Calculated properties

At the GGA-PBEsol level, MgHg2STe2 (P3m1) shows a volume per atom of 30.8 Å³ per atom. At the GGA-PBEsol level, CdZn2S3 (P6_3mc) shows a lattice parameter along the a axis of 3.878 angstrom, a c of 19.30 angstrom, a theoretical density of 4.484 g/cm³ and a mean nearest-neighbor separation of 2.350 angstrom. At the GGA-PBEsol level, ZnInAlO4 (Imma) (under uniaxial strain of -1.5% in the [010] direction) shows a calculated minimum direct band gap of 2.197 eV. According to non-SCC DFTB (tight binding), alpha-quartz SiO2 (P3_221) (-0.5% equibiaxial strain in (0001)) has a strain energy of 0.147 meV/atom and a direction-averaged in-plane stress σip (positive for tension) of -0.387 GPa. At the rSCAN level, CdMnSe2 (P3m1) shows a magnetic moment of 1.25 μB per atom. According to GGA-PBEsol, TiMo3N4 (P-6m2) has a theoretical density of 8.373 g/cm³, a mean nearest-neighbor separation of 2.130 angstrom, a lattice parameter along the a axis of 2.827 angstrom, a c of 11.23 angstrom and a mean bond length between the Ti site and its 6 nearest neighbours of 2.135 angstrom. At the DFT-LDA level, MoAl2 (Fm-3m) (remark: doubtful) shows a lowest zone-center optical phonon frequency (negative if imaginary) of 255.1 cm-1. At the r²SCAN level, a 2D sheet of Pt2OTe (remark: doubtful) shows a WF of 4.66 eV. At the GGA-PBEsol level, ZrSi2O6 (C222) (-1.5% biaxial strain in the (100) plane) (remark: doubtful) shows a hole effective mass (harmonic mean over directions) of 1.984 m_0. When CrTe (P63/mmc) is measured, the ordered moment is 2.45 μB (NiAs type, for Cr). At the GGA-PBE level, NiAs-type CrTe (P6_3/mmc) shows a density of states within about 0.2 eV of the Fermi energy of 0.558 states/eV per atom, a spin polarization ratio near the Fermi energy of 41.73 % and a maximum local spin moment of 3.361 Bohr magnetons. At the WC level, PdAuSn8 (C222) (+1.5% equibiaxial strain in (100)) shows a calculated VBM–CBM gap of 0.00 eV. According to PET-OMat-S (machine-learned potential), MnCoNi2 (Pmmm) (uniaxial [010] strain of +1.5%, laterally clamped) has a strain energy of 2.042 meV/atom and a longitudinal stress in uniaxial tension (+) or compression (−) of 3.749 GPa. At the GGA-PBEsol level, Ga3AlN4 (P3m1) shows a total (electronic + ionic) dielectric constant of 9.9. At the DFT-LDA level, MnCo6Pt (P4/mmm) (+1.5% equibiaxial strain in (100)) shows a magnetic moment of 1.05 μB per atom. At the GGA-PBEsol level, ZrTi2PdSi4 (Pm) (+1.5% equibiaxial strain in (010)) shows a density of states within about 0.2 eV of the Fermi energy of 0.658 states/eV per atom, a strain energy of 4.604 meV/atom and a direction-averaged in-plane stress σip (positive for tension) of 3.052 GPa. At the GGA-PBE level, Hf2SnGeO8 (Immm) (under biaxial strain of -2.4% in the (001) plane, other dimensions fixed) shows an electron band mass of 0.36 m_0.